compound & space group & case & functional & result & experiment \\
\hline
Ni5Au & P4/mmm & - & BEEF-vdW & volume 12.4 Å³/atom & - \\
ThOsH6 & #166 & at 4 GPa & DFT-HSE06 & computed band gap 3.19 eV & - \\
In2AlGaTe4 & #5 & - & DFT-r2SCAN & shear modulus (Hill average) 6.71 GPa; Young's modulus (Hill average) 16.09 GPa; Poisson's ratio (Hill average) 0.199; longitudinal speed of sound in a polycrystal 1.912 km/s; transverse speed of sound in a polycrystal 1.172 km/s; elastic Debye temperature 117.1 K & - \\
YTaGe & #129 & - & DFT-PBEsol & resistivity times mean free path, ρλ (along c) 16.69 10⁻¹⁶ Ω m² & - \\
MgCd4SeTe4 & #44 & - & DFT-r2SCAN & volume 33.4 Å³/atom & - \\
fcc Au & - & - & DFT-PBEsol & electron-phonon coupling constant λ 0.168; electrons' mean free path at 300 K 36.30 nm & electron–phonon coupling constant 0.13 (femtosecond pump-probe reflectivity) \\
CuPt-ordered GaAlAs2 & - & under biaxial strain of +1.5% in the (0001) plane & DFT-r2SCAN & strain normal to the (0001) plane -0.678 % & - \\
Ba2P & #141 & - & MACE-MPA-0 (machine-learned potential) & bulk modulus 19 GPa & - \\